First-principles data

MgMn3STe3 (Amm2); r2SCAN meta-GGA (remark: not the ground state); energy of formation: -0.8 eV per atom
hexagonal AlTiSiN (P6$_3$mc); r2SCAN meta-GGA; energy of formation: -0.4 eV per atom
cubic LiZnSn (F$\bar{4}$3m); rev-vdW-DF2; energy of formation: 0.0 eV per atom
MgTi2C (R3m); PET-OMat-S (machine-learned potential); energy of formation: -0.5 eV per atom
orthorhombic LaPdIn$_2$Si (Imm2); r²SCAN+SOC; energy of formation: -0.6 eV per atom
trigonal MgPd$_3$Ni$_2$ (P$\bar{3}$m1); WC (remark: doubtful: it includes the strain energy of another functional's geometry); energy of formation: -0.2 eV per atom
orthorhombic FeBi$_2$ (Pnnm); HSE06 hybrid DFT (remark: doubtful: the cell isn't fully relaxed); energy of formation: 0.2 eV per atom
rhombohedral CsLaS$_2$ (R$\bar{3}$m); vdW-DF2; energy of formation: -2.3 eV per atom
tetragonal Al$_5$As$_4$Sb (I$\bar{4}$); r2SCAN meta-GGA; energy of formation: -0.5 eV per atom
orthorhombic Y$_2$Co$_4$SiGeAs$_2$ (Amm2); DFT (PBEsol); energy of formation: -0.8 eV per atom
Ir2GaAl (P4/mmm); DFT-LDA; energy of formation: -0.7 eV per atom
tetragonal GaAlFe6Si4 (I4/mmm, tetragonal); PET-OMat-S (machine-learned potential); energy of formation: -0.4 eV per atom
monoclinic CaMg$_3$H$_4$N$_4$ (P2); HSE06 hybrid DFT; energy of formation: -0.6 eV per atom
Na2ZnSnSeS3 (Cm); DFT-LDA (remark: doubtful: it includes the strain energy of another functional's geometry); energy of formation: -0.8 eV per atom
tetragonal ScZrRu$_2$ (P4/mmm); HSE06 hybrid DFT; energy of formation: -0.9 eV per atom
cubic Nb$_6$RuIr (Pm$\bar{3}$); OFR2; energy of formation: -0.3 eV per atom